Computed values

DFT (r2SCAN) predicts that LaIrAl6 [P4/mmm] has a nearest neighbours (Al–Al) of 2.51 Å, a nearest neighbours (Ir–Al) of 2.54 Å and a nearest neighbours (La–Al) of 3.28 Å.